First-principles data

compound; case; method; remark; soft-mode fraction of the ionic dielectric tensor component ε_ion,aa; soft-mode fraction of the ionic dielectric constant along c
TiO2 (anatase, 16 f.u.) with Ti partially replaced by 1 Al and 1 P; energetically preferred among sampled configurations, mechanically free, P1 structure, axes a ≤ b of the anatase parent cell; DFT (PBEsol); "the same calculation in r2SCAN+rVV10 missed its lab check; the cell is polar, so this may be a frozen ferroelectric's response"; 0.16; 0.27